Calculated properties

With r2SCAN, we obtain for interstitial O next to interstitial O in α-quartz SiO2 (space group P3221) (remark: O_i–O_i(-3) is lower with its parts further apart; O_i–O_i(-3) may not be converged) an E_b for Oᵢ[−2] + Oᵢ[−1] ⇌ (Oᵢ-Oᵢ)[−3] (positive means attraction) of -1.64 eV. With PBE0, we obtain for the complex formed by a carbon atom occupying an aluminum lattice site and an aluminum-site vacancy (C_Al–V_Al) in sapphire (Al₂O₃) (remark: v_Al can rearrange into a lower defect) an E_b for C_Al[+1] + V_Al[0] ⇌ (C_Al-V_Al)[+1] (positive means attraction) of 1.57 eV, an E_b for C_Al[+1] + V_Al[−1] ⇌ (C_Al-V_Al)[0] (positive means attraction) of 1.98 eV, an E_b for C_Al[+1] + V_Al[−2] ⇌ (C_Al-V_Al)[−1] (positive means attraction) of 2.22 eV and an E_b for C_Al[+1] + V_Al[−3] ⇌ (C_Al-V_Al)[−2] (positive means attraction) of 2.40 eV.